Within r2SCAN+D3(BJ), the P(Se) defect (site 1 of 4) in tin platinum selenide SnPt3Se8 [#164] (site fraction 1/32) is found to have a density of states within about 0.4 eV of the Fermi energy of 0.140 states/eV per atom.